Formula & System & Method & Remark & Energy relative to the rutile phase [meV per formula unit] \\
\hline
anatase-type TiO2 with 3 Ga on the Ti sublattice and 1 Ga in interstitial positions per 16 formula units & lowest arrangement found, stress-free & DFT (PBEsol) & the same calculation in r2SCAN+rVV10 missed its lab check; the rutile cell can't hold a distortion that may lower it; these methods wrongly put other TiO2 phases below rutile & -2.6 \\
(Be, F) co-doped anatase TiO2 (1 Be_Ti + 2 F_O in 16 f.u.) & lowest arrangement found, stress-free & DFT-LDA & the same calculation in r2SCAN+rVV10 missed its lab check; the rutile cell is partly reconstructed; the rutile cell can't hold a distortion that may lower it; these methods wrongly put other TiO2 phases below rutile & -5.8 \\
baddeleyite-type TiO2 with 4 Hf for Ti in 8 formula units & one quasi-random cell, stress-free & r²SCAN+rVV10 & not checked against measurements; functionals give different forms of the baddeleyite-type cell; these methods wrongly put other TiO2 phases below rutile; the baddeleyite-type cell's phonons weren't tested & -82.1 \\
anatase TiO2 co-doped with 1 Y substituting for Ti and 1 interstitial H per 16 formula units & lowest arrangement found, stress-free & DFT-LDA & the same calculation in r2SCAN+rVV10 missed its lab check; the rutile cell can't hold a distortion that may lower it; these methods wrongly put other TiO2 phases below rutile & -21.7 \\
brookite TiO2 with 1 Al for Ti and 1 V for Ti in 16 formula units & lowest arrangement found, stress-free & r²SCAN+rVV10 & this method missed its lab check; these methods wrongly put other TiO2 phases below rutile; the brookite cell's phonons weren't tested & -12.9 \\
anatase TiO2 co-doped with 1 Y substituting for Ti and 1 interstitial H per 8 formula units & lowest arrangement found, stress-free & HSE06 on r²SCAN+rVV10 geometries & the same calculation in r2SCAN+rVV10 missed its lab check; these methods wrongly put other TiO2 phases below rutile & -73.6 \\
(Y, F) co-doped anatase TiO2 (2 Y_Ti + 2 F_O in 8 f.u.) & lowest arrangement found, stress-free & r²SCAN+rVV10 & this method missed its lab check; the rutile cell is partly reconstructed; the anatase cell is partly reconstructed; these methods wrongly put other TiO2 phases below rutile & -129.0 \\
brookite TiO2 with 7 Ti replaced by Ge in a cell of 8 formula units & one quasi-random cell, stress-free & HSE06 on r²SCAN+rVV10 geometries & the same calculation in r2SCAN+rVV10 missed its lab check; these methods wrongly put other TiO2 phases below rutile; the brookite cell's phonons weren't tested & 132.2 \\
Mg-doped anatase TiO2 with 1 Mg substituting for Ti and 1 oxygen vacancy per 8 formula units & lowest arrangement found, stress-free & r²SCAN+rVV10 & this method missed its lab check; the anatase cell is probably only metastable; these methods wrongly put other TiO2 phases below rutile & 5.4 \\
α-PbO2-type TiO2 with 2 Lu for Ti and 1 O vacancy in 16 formula units & lowest arrangement found, stress-free & r²SCAN+rVV10 & this method missed its lab check; the rutile cell can't hold a distortion that may lower it; the α-PbO2-type cell is partly reconstructed; these methods wrongly put other TiO2 phases below rutile; the α-PbO2-type cell's phonons weren't tested & -27.1 \\
α-PbO2-type TiO2 supercell of 8 formula units with 1 Ti replaced by Al and another 1 by V & lowest arrangement found, stress-free & r²SCAN+rVV10 & this method missed its lab check; these methods wrongly put other TiO2 phases below rutile; the α-PbO2-type cell's phonons weren't tested & -30.5 \\
(Ta, N) co-doped anatase TiO2 (1 Ta_Ti + 1 N_O in 8 f.u.) & lowest arrangement found, stress-free & DFT (PBEsol) & the same calculation in r2SCAN+rVV10 missed its lab check; these methods wrongly put other TiO2 phases below rutile & -69.0 \\